DFT (PBEsol) gives MgAg2SiS4 (I-4) an effective mass of electrons of 0.22 m_0.
DFT (PBEsol) gives ordered FrMg0.5Zn0.5I3 (P-3m1) an effective mass of electrons of 0.56 m_0.
r2SCAN meta-GGA predicts that B4P2AsSb (R3m) has an effective mass of electrons of 0.30 m_0.
DFT (PBEsol) predicts that Pb3Ge2SeTe4 (R3m) has an effective mass of electrons of 0.11 m_0.
DFT (PBEsol) predicts that Ca2Pb3O8 (C2/m) has an effective mass of electrons of 0.34 m_0.
TASK gives ordered Cs0.5Rb0.5InI2 (C2) (remark: doubtful) an effective mass of electrons of 0.52 m_0.
optB88-vdW gives Na3CuAgAuC6 (Cm) an effective mass of electrons of 0.33 m_0.
r2SCAN meta-GGA gives ordered Mg0.2Hg0.4Zn0.4Se (I-4m2) an effective mass of electrons of 0.09 m_0.
DFT-LDA predicts that RbLiZnTe2 (P3m1) has an effective mass of electrons of 0.11 m_0.
rVV10 predicts that MgSn3O4 (Amm2) has an effective mass of electrons of 0.34 m_0.
MGGAC gives MgSnN2 (R3m) (remark: doubtful: the gap is so narrow that the bands may be inverted) an effective mass of electrons of 0.09 m_0.
DFT (PBEsol) gives SrCaYAgSe4 (P2/m) an effective mass of electrons of 0.41 m_0.
DFT-LDA gives TiSnPtS6 (P3m1) (remark: doubtful: the gap is so narrow that the bands may be inverted) an effective mass of electrons of 0.84 m_0.
r2SCAN meta-GGA gives CsCaP (P4/nmm) an effective mass of electrons of 0.56 m_0.
r2SCAN meta-GGA gives KAgF2 (P63/mmc) an effective mass of electrons of 0.58 m_0.
r2SCAN+D4 gives Al3As2Sb (Imm2) an effective mass of electrons of 0.33 m_0.
r2SCAN+D3(BJ) gives In4Se3S (Cm) an effective mass of electrons of 0.13 m_0.
DFT-LDA predicts that ZrIrBi (F-43m) has an effective mass of electrons of 0.12 m_0.
MGGAC predicts that SnPtS2Se2 (C2/m) (remark: doubtful) has an effective mass of electrons of 0.49 m_0.
DFT (PBEsol) gives ordered Ga0.5Al0.5BN2 (Amm2) an effective mass of electrons of 0.50 m_0.
r2SCAN meta-GGA gives ordered KLiTe0.5Se0.5 (Pmc21) an effective mass of electrons of 0.28 m_0.
WC predicts that GaAl4N5 (I4/m) has an effective mass of electrons of 0.52 m_0.
MS-B86bl gives LiKHgTe (F-43m) an effective mass of electrons of 0.32 m_0.
MS0 predicts that Li2PbGeSe4 (I-42m) has an effective mass of electrons of 0.30 m_0.
r2SCAN meta-GGA gives Sr2MgSe3 (P-3m1) an effective mass of electrons of 0.41 m_0.
GLLB-SC predicts that Sr3PCl3 (Pm-3m) has an effective mass of electrons of 0.51 m_0.
HLE17 gives AgGaP2Se6 (C2) an effective mass of electrons of 0.29 m_0.
AK13 predicts that ordered Mg0.25Zn0.75Te0.5S0.25Se0.25 (Amm2) has an effective mass of electrons of 0.23 m_0.
DFT (PBEsol) gives Na2TeSOF4 (Cm) an effective mass of electrons of 0.90 m_0.
r2SCAN meta-GGA predicts that ordered RbLiMg0.5Zn0.5Se2 (C222) has an effective mass of electrons of 0.25 m_0.
mTASK predicts that Hf2Pt2GaSb (I-42d) has an effective mass of electrons of 0.79 m_0.
DFT-LDA gives PbMg3SSe3 (Pmm2) an effective mass of electrons of 0.48 m_0.